First-principles data

| Compound | Symmetry | Case | Functional | Remark | Formation energy per atom [eV atom⁻¹] | measured |
|---|---|---|---|---|---|---|
| ordered PdTe₀.₅Se₀.₅S | #1 | P1 order with 44% unlike pairs | TM | doubtful: it includes the strain energy of another functional's geometry | -0.25 | - |
| AuPd | #74 | - | r2SCAN | - | -0.08 | - |
| B₂In₃P₅ | #166 | - | PBEsol | - | 0.32 | - |
| Au2Cr2O7 | C2/m | - | r2SCAN | - | -1.08 | - |
| BaLaNiO₆Ru | #82 | - | HSE06 | doubtful: it includes the strain energy of another functional's geometry | -2.18 | - |
| B2 uranium arsenide | - | - | MACE-MPA-0 (machine-learned potential) | - | -0.56 | UAs (Fm-3m): formation enthalpy -234.3 kJ/mol (298 K) |
| Pd2Pb | P63/mmc | - | PBEsol | - | -0.23 | - |
| Li₂O₆SiTe | #146 | - | RPA@r2SCAN | - | -2.10 | - |
| NbS₃Se₅Sn₃ | #6 | - | rev-vdW-DF2 | - | -0.52 | - |
| Zr4Ag3Pt5Sn4 | P-43m | - | PBEsol | - | -0.58 | - |
| Cu₅Hg | #38 | - | HSE06 | doubtful: it includes the strain energy of another functional's geometry | 0.08 | - |
| AgNi7 | R-3m | - | r2SCAN | - | 0.13 | - |
| SnMoSe4 | C2/m | - | rev-vdW-DF2 | - | -0.31 | - |
| Zr2WTi2C5 | R-3m | R-3m order with 25% unlike pairs | HSE06 | doubtful: it includes the strain energy of another functional's geometry | -0.77 | - |
| Hf₂S₂Se₄Sn | #156 | - | rev-vdW-DF2 | - | -1.10 | - |
| Ir₂Sc₄Zn | #166 | - | r2SCAN | - | -0.83 | - |
| BiGaO | #166 | - | AM05 | doubtful: it includes the strain energy of another functional's geometry | -0.74 | - |
| Se₄SnTa | #12 | - | r2SCAN+rVV10 | - | -0.65 | - |
| BC₃V₃ | #44 | - | BEEF-vdW | - | -0.03 | - |
| B₂FeIrLa | #119 | - | LDA | - | -0.55 | - |
| La₄PPtS₂ | #10 | - | r2SCAN+D3(BJ) | doubtful: it includes the strain energy of another functional's geometry | -1.99 | - |
| Ag₂AlCl₆FeI₂ | #1 | spins ferromagnetic | LDA | doubtful: it includes the strain energy of another functional's geometry | -0.96 | - |
| HfGeO4 | Cmmm | - | PBEsol | - | -2.65 | - |
| B₃Ga₃P₂Sb₄ | #8 | - | HSE06 | doubtful: it includes the strain energy of another functional's geometry | 0.02 | - |